First-principles data

Calculations on TiTa4VC6 [P-3m1] with PET-OMAD-S (machine-learned potential) yield an arithmetic mean of the Voigt and Reuss shear moduli of 169.2 GPa, a VRH-averaged elastic modulus E of 424.5 GPa, an elastic constant C11 of 505.3 GPa, an elastic constant C12 of 162.9 GPa, an elastic constant C13 of 201.4 GPa and an elastic constant C33 of 455.2 GPa.
Calculations on MgCa2SbAs [Cmc21] with PET-OMAD-S (machine-learned potential) yield an arithmetic mean of the Voigt and Reuss shear moduli of 28.42 GPa, a VRH-averaged elastic modulus E of 69.30 GPa, a Poisson's ratio from the Hill-averaged bulk and shear moduli of 0.219, a longitudinal wave speed c_L in a polycrystal of 4.562 km/s, a S-wave velocity of the polycrystalline material of 2.735 km/s and a Debye temperature derived from elastic moduli of 302.8 K.
With MACE-MPA-0 (machine-learned potential), we obtain for Ti3Ta2CN4 [P3m1] an arithmetic mean of the Voigt and Reuss shear moduli of 88.20 GPa, a VRH-averaged elastic modulus E of 241.8 GPa, an elastic constant C11 of 567.3 GPa, an elastic constant C12 of 216.7 GPa, an elastic constant C13 of 144.8 GPa and an elastic constant C33 of 653.1 GPa.
With PET-OMat-S+D3(BJ) (machine-learned potential), we obtain for In2CuSbSe2 [I-4m2] an arithmetic mean of the Voigt and Reuss shear moduli of 18.77 GPa, a VRH-averaged elastic modulus E of 50.17 GPa, an elastic constant C11 of 86.11 GPa, an elastic constant C12 of 30.26 GPa, an elastic constant C13 of 43.53 GPa and an elastic constant C33 of 56.76 GPa.
Calculations on ZnBa2O3 [Pnma] with MACE-MPA-0+D3(BJ) (machine-learned potential) yield an arithmetic mean of the Voigt and Reuss shear moduli of 38.33 GPa, a VRH-averaged elastic modulus E of 97.58 GPa, a Poisson's ratio from the Hill-averaged bulk and shear moduli of 0.273, a longitudinal wave speed c_L in a polycrystal of 4.460 km/s, a S-wave velocity of the polycrystalline material of 2.493 km/s and a Debye temperature derived from elastic moduli of 318.8 K.
With DFT (PBEsol), we obtain for YScN2 [Pmmm] an arithmetic mean of the Voigt and Reuss shear moduli of 139.2 GPa, a VRH-averaged elastic modulus E of 334.9 GPa, a Poisson's ratio from the Hill-averaged bulk and shear moduli of 0.203, a longitudinal wave speed c_L in a polycrystal of 8.422 km/s, a S-wave velocity of the polycrystalline material of 5.143 km/s and a Debye temperature derived from elastic moduli of 723.5 K.
Calculations on Mg2C3 [C2/m] with DFT (PBEsol) yield an arithmetic mean of the Voigt and Reuss shear moduli of 66.15 GPa, a VRH-averaged elastic modulus E of 166.5 GPa, a Poisson's ratio from the Hill-averaged bulk and shear moduli of 0.259, a longitudinal wave speed c_L in a polycrystal of 8.824 km/s and a S-wave velocity of the polycrystalline material of 5.035 km/s.
Calculations on Al2SbBi [P-4m2] with PET-OMAD-S (machine-learned potential) yield an arithmetic mean of the Voigt and Reuss shear moduli of 26.39 GPa, a VRH-averaged elastic modulus E of 66.69 GPa, an elastic constant C11 of 88.24 GPa, an elastic constant C12 of 19.12 GPa, an elastic constant C13 of 34.75 GPa and an elastic constant C33 of 69.25 GPa.
With MACE-MPA-0 (machine-learned potential), we obtain for AcSr2NaSe4 [P2/m] an arithmetic mean of the Voigt and Reuss shear moduli of 24.93 GPa, a VRH-averaged elastic modulus E of 61.95 GPa, a frequency of the highest optical mode at Γ in the computed cell of 165.6 cm⁻¹, a Poisson's ratio from the Hill-averaged bulk and shear moduli of 0.243, a longitudinal wave speed c_L in a polycrystal of 3.846 km/s and a S-wave velocity of the polycrystalline material of 2.242 km/s.
Calculations on Ga2CoRh3 [P2/m] with SevenNet-l3i5 (machine-learned potential) yield an arithmetic mean of the Voigt and Reuss shear moduli of 38.61 GPa, a VRH-averaged elastic modulus E of 108.9 GPa, a Poisson's ratio from the Hill-averaged bulk and shear moduli of 0.411, a longitudinal wave speed c_L in a polycrystal of 4.978 km/s, a S-wave velocity of the polycrystalline material of 1.936 km/s and a Debye temperature derived from elastic moduli of 273.6 K.
With PET-MAD-S 1.6 (machine-learned potential), we obtain for Ru5WSi4 [P4/mmm] an arithmetic mean of the Voigt and Reuss shear moduli of 124.1 GPa, a VRH-averaged elastic modulus E of 317.3 GPa, an elastic constant C11 of 438.2 GPa, an elastic constant C12 of 128.9 GPa, an elastic constant C13 of 148.2 GPa and an elastic constant C33 of 425.2 GPa.
Calculations on ZnBeS2 [Pmc21] with PET-MAD-S 1.6 (machine-learned potential) yield an arithmetic mean of the Voigt and Reuss shear moduli of 46.82 GPa, a VRH-averaged elastic modulus E of 118.5 GPa, a Poisson's ratio from the Hill-averaged bulk and shear moduli of 0.265, a longitudinal wave speed c_L in a polycrystal of 6.565 km/s, a S-wave velocity of the polycrystalline material of 3.712 km/s and a Debye temperature derived from elastic moduli of 478.8 K.
With PET-MAD-S 1.6+D3(BJ) (machine-learned potential), we obtain for ZnSnPAs [I212121] an arithmetic mean of the Voigt and Reuss shear moduli of 36.13 GPa, a VRH-averaged elastic modulus E of 91.26 GPa, a frequency of the highest optical mode at Γ in the computed cell of 327.1 cm⁻¹, a Poisson's ratio from the Hill-averaged bulk and shear moduli of 0.263, a longitudinal wave speed c_L in a polycrystal of 4.687 km/s and a S-wave velocity of the polycrystalline material of 2.658 km/s.
With PET-OMAD-S (machine-learned potential), we obtain for ordered AlAs0.625Sb0.375 [R3m] an arithmetic mean of the Voigt and Reuss shear moduli of 32.04 GPa, a VRH-averaged elastic modulus E of 81.51 GPa, an elastic constant C11 of 105.8 GPa, an elastic constant C12 of 37.56 GPa, an elastic constant C13 of 32.89 GPa and an elastic constant C33 of 118.1 GPa.
Calculations on MoZr4HfN6 [P3m1] with PET-MAD-S 1.6 (machine-learned potential) yield an arithmetic mean of the Voigt and Reuss shear moduli of 156.5 GPa, a VRH-averaged elastic modulus E of 382.6 GPa, an elastic constant C11 of 451.2 GPa, an elastic constant C12 of 116.5 GPa, an elastic constant C13 of 109.8 GPa and an elastic constant C33 of 491.1 GPa.
Calculations on Si6Sn2CGe3 [Fmm2] with GFN1-xTB (tight binding) yield an arithmetic mean of the Voigt and Reuss shear moduli of 29.33 GPa, a VRH-averaged elastic modulus E of 78.37 GPa, a frequency of the highest optical mode at Γ in the computed cell of 566.9 cm⁻¹, a ΔE_mix vs. Fmm2 Si2CGe and Fmm2 Si2SnGe of 8.576 meV per atom, a Poisson's ratio from the Hill-averaged bulk and shear moduli of 0.336 and a longitudinal wave speed c_L in a polycrystal of 5.491 km/s.
Calculations on SnZnO3 [C2/m] with DFT (PBEsol) yield an arithmetic mean of the Voigt and Reuss shear moduli of 47.19 GPa, a VRH-averaged elastic modulus E of 126.2 GPa, a Poisson's ratio from the Hill-averaged bulk and shear moduli of 0.337, a longitudinal wave speed c_L in a polycrystal of 5.520 km/s and a S-wave velocity of the polycrystalline material of 2.735 km/s.
Calculations on ordered Si0.5Ge1.5N2O [P1] with DFT (PBEsol) yield an arithmetic mean of the Voigt and Reuss shear moduli of 67.05 GPa, a VRH-averaged elastic modulus E of 160.4 GPa, a frequency of the highest optical mode at Γ in the computed cell of 974.5 cm⁻¹, a ΔE_mix vs. Cmc21 Si2N2O and Cmc21 Ge2N2O of 1.601 meV per atom, a Poisson's ratio from the Hill-averaged bulk and shear moduli of 0.196 and a longitudinal wave speed c_L in a polycrystal of 6.535 km/s.
With SevenNet-l3i5 (machine-learned potential), we obtain for Ba2PdPtTe2 [Pc] an arithmetic mean of the Voigt and Reuss shear moduli of 20.11 GPa, a VRH-averaged elastic modulus E of 54.30 GPa, a frequency of the highest optical mode at Γ in the computed cell of 135.0 cm⁻¹, a ΔE_mix vs. I41md BaPdTe and I41md BaPtTe of 7.715 meV per atom, a Poisson's ratio from the Hill-averaged bulk and shear moduli of 0.350 and a longitudinal wave speed c_L in a polycrystal of 3.385 km/s.
With MACE-MPA-0+D3(BJ) (machine-learned potential), we obtain for InTl2Cs3O6 [C2/m] an arithmetic mean of the Voigt and Reuss shear moduli of 29.91 GPa, a VRH-averaged elastic modulus E of 79.51 GPa, a frequency of the highest optical mode at Γ in the computed cell of 402.6 cm⁻¹, a ΔE_mix vs. R-3m CsTlO2 and R-3m CsInO2 of -3.894 meV per atom, a Poisson's ratio from the Hill-averaged bulk and shear moduli of 0.329 and a longitudinal wave speed c_L in a polycrystal of 3.882 km/s.
Calculations on ordered Cd0.75Hg0.25S0.5Se0.5 [R3m] with DFT (PBEsol) yield an arithmetic mean of the Voigt and Reuss shear moduli of 15.88 GPa, a VRH-averaged elastic modulus E of 43.51 GPa, an elastic constant C11 of 82.37 GPa, an elastic constant C12 of 44.84 GPa, an elastic constant C13 of 40.18 GPa and an elastic constant C33 of 88.09 GPa.
Calculations on Cd5S2SeTe2 [R3m] with DFT (PBEsol) yield an arithmetic mean of the Voigt and Reuss shear moduli of 14.82 GPa, a VRH-averaged elastic modulus E of 40.38 GPa, an elastic constant C11 of 69.76 GPa, an elastic constant C12 of 40.79 GPa, an elastic constant C13 of 35.20 GPa and an elastic constant C33 of 78.88 GPa.
Calculations on ordered NdNiGe0.5Si0.5 [P-6m2] with PET-OMat-S (machine-learned potential) yield an arithmetic mean of the Voigt and Reuss shear moduli of 31.11 GPa, a VRH-averaged elastic modulus E of 83.84 GPa, an elastic constant C11 of 142.7 GPa, an elastic constant C12 of 92.97 GPa, an elastic constant C13 of 64.85 GPa and an elastic constant C33 of 110.8 GPa.
With SevenNet-l3i5 (machine-learned potential), we obtain for PbCaBa2Te4 [P2/m] an arithmetic mean of the Voigt and Reuss shear moduli of 15.48 GPa, a VRH-averaged elastic modulus E of 39.66 GPa, a Poisson's ratio from the Hill-averaged bulk and shear moduli of 0.281, a longitudinal wave speed c_L in a polycrystal of 3.044 km/s, a S-wave velocity of the polycrystalline material of 1.679 km/s and a Debye temperature derived from elastic moduli of 164.2 K.
Calculations on Au3YP [I4mm] with PET-OMAD-S (machine-learned potential) yield an arithmetic mean of the Voigt and Reuss shear moduli of 25.96 GPa, a VRH-averaged elastic modulus E of 72.67 GPa, an elastic constant C11 of 154.5 GPa, an elastic constant C12 of 106.9 GPa, an elastic constant C13 of 107.6 GPa and an elastic constant C33 of 134.1 GPa.
Calculations on RuNi2Mo [P4/mmm] with MACE-MPA-0 (machine-learned potential) yield an arithmetic mean of the Voigt and Reuss shear moduli of 95.96 GPa, a VRH-averaged elastic modulus E of 254.1 GPa, an elastic constant C11 of 365.5 GPa, an elastic constant C12 of 169.8 GPa, an elastic constant C13 of 192.0 GPa and an elastic constant C33 of 325.1 GPa.
With PET-MAD-S 1.6 (machine-learned potential), we obtain for Al2Mo3V3C4 [P3m1] an arithmetic mean of the Voigt and Reuss shear moduli of 139.2 GPa, a VRH-averaged elastic modulus E of 337.8 GPa, an elastic constant C11 of 372.0 GPa, an elastic constant C12 of 99.34 GPa, an elastic constant C13 of 107.7 GPa and an elastic constant C33 of 392.2 GPa.
With SevenNet-l3i5 (machine-learned potential), we obtain for CrW3 [Fm-3m] an arithmetic mean of the Voigt and Reuss shear moduli of 62.73 GPa, a VRH-averaged elastic modulus E of 176.4 GPa, an elastic constant C11 of 362.8 GPa, an elastic constant C12 of 288.7 GPa, an elastic constant C44 of 89.31 GPa and a Poisson's ratio from the Hill-averaged bulk and shear moduli of 0.406.
With rVV10, we obtain for MnCa2I6 [P-31m] an arithmetic mean of the Voigt and Reuss shear moduli of 8.55 GPa, a VRH-averaged elastic modulus E of 22.04 GPa, an elastic constant C11 of 36.85 GPa, an elastic constant C12 of 11.56 GPa, an elastic constant C13 of 9.59 GPa and an elastic constant C33 of 24.72 GPa.
Calculations on Zn2PtTi3 [P-3m1] with PET-OMat-S (machine-learned potential) yield an arithmetic mean of the Voigt and Reuss shear moduli of 30.57 GPa, a VRH-averaged elastic modulus E of 84.79 GPa, an elastic constant C11 of 197.3 GPa, an elastic constant C12 of 102.2 GPa, an elastic constant C13 of 76.40 GPa and an elastic constant C33 of 218.7 GPa.
With SevenNet-0 (machine-learned potential), we obtain for ordered Ba1.5Sr0.5CoPdN [Fmmm] an arithmetic mean of the Voigt and Reuss shear moduli of 20.97 GPa, a VRH-averaged elastic modulus E of 56.20 GPa, a frequency of the highest optical mode at Γ in the computed cell of 812.0 cm⁻¹, a Poisson's ratio from the Hill-averaged bulk and shear moduli of 0.340, a longitudinal wave speed c_L in a polycrystal of 3.751 km/s and a S-wave velocity of the polycrystalline material of 1.846 km/s.
With PET-OMat-S (machine-learned potential), we obtain for MgTlBiCl6 [P312] an arithmetic mean of the Voigt and Reuss shear moduli of 6.01 GPa, a VRH-averaged elastic modulus E of 16.00 GPa, an elastic constant C11 of 32.76 GPa, an elastic constant C12 of 18.36 GPa, an elastic constant C13 of 10.75 GPa and an elastic constant C33 of 14.65 GPa.